HISS predicts that the (110) surface of Ta8Co (space group I4/mmm) (6.8 Å film) has a work function of 5.11 eV.
HSE06 predicts that a (1 1 0)-oriented surface of SrLaAgIn (space group No. 216) (5.5 Å slab) (remark: doubtful: it includes the strain energy of another functional's geometry) has a surface energy of 0.58 J/m2.
r²SCAN+SOC predicts that SrGeN2 (space group No. 14) has an electron effective mass of 0.32 m_e.
r²SCAN predicts that Fe substituting for Ru in layered perovskite Sr2RuO4 (space group I4/mmm) (1 in 5) (remark: doubtful: the average over energy may be far from the value at the Fermi level itself, and can even change the other way) has a spin polarisation near the Fermi level of -90.00 %.